When trigonal FrO$_6$TaTe [P312] is calculated with r²SCAN, the effective hole mass parallel to the ab plane is 3.8 m0 and the hole eff. mass (c direction) is 1.1 m0.

When monoclinic Al$_2$GaN$_3$ [Cc] is calculated with r²SCAN, the effective hole mass along a direction tilted 16° from the normal to the a–b plane is 1.0 m0, the hole effective mass at 16° from the a axis is 1.4 m0 and the hole effective mass along b is 1.7 m0.

We ran r2SCAN+rVV10 on K3TeCl [P21/m] and found that its hole effective mass along b is 0.44 m0.

When orthorhombic PdRb$_2$Rh$_2$S$_4$ [Fmmm] is calculated with r²SCAN, the m$_h$* along a is 1.3 m0 and the hole effective mass along b is 1.9 m0.

When hexagonal Ca$_6$GaN$_5$ [P6$_3$/mcm] is calculated with r²SCAN, the effective hole mass parallel to the ab plane is 3.6 m0 and the hole eff. mass (c direction) is 8.7 m0.

When tetragonal Mg$_2$S$_4$Si [I$\bar{4}$2m] is calculated with r²SCAN, the effective hole mass parallel to the ab plane is 1.8 m0 and the hole eff. mass (c direction) is 3.5 m0.

When trigonal BH$_3$O$_3$ [P3$_2$] is calculated with r2SCAN+rVV10, the effective hole mass parallel to the ab plane is 16 m0 and the hole eff. mass (c direction) is 7.5 m0.

We ran r²SCAN on UNp2O6 [Immm] and found that its hole effective mass along b is 6.1 m0, its m$_h$* along a is 12 m0 and its hole eff. mass (c direction) is 28 m0.

When monoclinic BBaBiS$_4$ [C2/m] is calculated with r²SCAN, the hole effective mass along b is 0.56 m0, the hole effective mass at 33° from the a axis is 1.1 m0 and the effective hole mass along a direction tilted 33° from the normal to the a–b plane is 8.2 m0.

When monoclinic C$_{11}$H$_6$N$_2$O [P2$_1$/c] is calculated with r2SCAN+rVV10, the hole effective mass along b is 3.3 m0 and the hole effective mass at 2° from the a axis is 25 m0.

We ran r²SCAN on orthorhombic F$_7$Mg$_2$NaSr [Imma] and found that its hole effective mass along b is 11 m0, its hole eff. mass (c direction) is 19 m0 and its m$_h$* along a is 31 m0.

When monoclinic NbO$_4$V [P2$_1$/c] is calculated with r2SCAN+U, the out-of-plane hole effective mass (⊥ ab) is 11 m0, the hole effective mass along b is 14 m0 and the m$_h$* along a is 16 m0.

We ran r2SCAN+rVV10 on monoclinic HfPoSe$_4$ [P2/m] and found that its hole effective mass at 21° from the a axis is 0.33 m0, its hole effective mass along b is 1.0 m0 and its hole mass along an axis tilted 20° from [101] is 1.2 m0.

We ran r²SCAN on hexagonal CrMg$_6$N$_5$ [P6$_3$/mcm] and found that its effective hole mass parallel to the ab plane is 32 m0.

When monoclinic Cr$_2$K$_3$MnS$_6$ [C2/m] is calculated with r²SCAN, the hole effective mass along b is 2.2 m0, the hole mass along an axis tilted 17° from [101] is 3.4 m0 and the hole mass along an axis tilted 7° from [10$\bar{1}$] is 9.9 m0.

We ran r2SCAN+rVV10 on triclinic CaS$_2$O$_3$·6H$_2$O [P$\bar{1}$] and found that its hole mass along an axis tilted 25° from [101] is 33 m0.

We ran r2SCAN+rVV10 on orthorhombic C$_8$H$_{10}$Li$_4$O$_{13}$ [C222$_1$] and found that its m$_h$* along a is 4.6 m0 and its hole effective mass along b is 31 m0.

When trigonal Cs$_2$LaNpSe$_4$ [P$\bar{3}$m1] is calculated with r2SCAN+rVV10, the effective hole mass parallel to the ab plane is 0.58 m0.

We ran r2SCAN+U on BaMoF5 [P212121] and found that its m$_h$* along a is 3.4 m0.

We ran r²SCAN on trigonal Ca$_5$O$_{15}$Ta$_4$ [P$\bar{3}$m1] and found that its effective hole mass parallel to the ab plane is 1.7 m0 and its hole eff. mass (c direction) is 7.6 m0.

We ran r²SCAN on Pr6N3S4Cl [Pnma] and found that its hole effective mass along b is 2.7 m0, its hole eff. mass (c direction) is 23 m0 and its m$_h$* along a is 26 m0.

We ran r²SCAN on trigonal BaO$_6$SnTe [P$\bar{3}$1c] and found that its effective hole mass parallel to the ab plane is 8.4 m0 and its hole eff. mass (c direction) is 4.3 m0.

When trigonal MnO$_6$PaRe [P$\bar{3}$1c] is calculated with r2SCAN+U, the effective hole mass parallel to the ab plane is 7.8 m0 and the hole eff. mass (c direction) is 7.7 m0.

We ran r2SCAN+rVV10 on intermetallic K$_{2}$NaAlBi$_{2}$ [Ibam] and found that its hole eff. mass (c direction) is 0.83 m0, its m$_h$* along a is 1.5 m0 and its hole effective mass along b is 13 m0.